DFT results

* MgGeSb2O8 (C2/m): DD-RSH-CAM calculated energy gap 4.16 eV
* BiTiS2 (P-6m2): SCAN calculated energy gap 0.00 eV
* AlRuY (P-62m): HSEsol calculated energy gap 0.00 eV
* NaS (R3m), lattice fixed to that of NaSe: M06-2X calculated energy gap 4.30 eV
* Ga3InSb4 (P-43m): SG4 calculated energy gap 0.00 eV [measured: Ga0.75In0.25Sb (alloy, F-43m): band gap 0.5 eV (polycrystal, 300 K, electrical and optical)]
* Pd2In (R3m): HSE06 calculated energy gap 0.00 eV
* ZnVNb6 (I4/mmm): HSE06 calculated energy gap 0.00 eV
* Hf4Nb4InSn (Cmmm): HSE12s calculated energy gap 0.00 eV
* Al5Ti (R-3c): PBEsol calculated energy gap 0.00 eV
* HgMg3Se4 (R-3m): PBEsol (remark: doubtful: the gap is so narrow that the bands may be crossed or inverted) calculated energy gap 0.14 eV
* CdBe2S2Se (Imm2): r2SCAN0 calculated energy gap 3.59 eV
* AgAlS2 (P3m1), +3% biaxial strain in the (0001) plane: HSE06 calculated energy gap 2.83 eV [measured: unstrained AgAlS2 (chalcopyrite, I-42d): band gap 3.13 eV]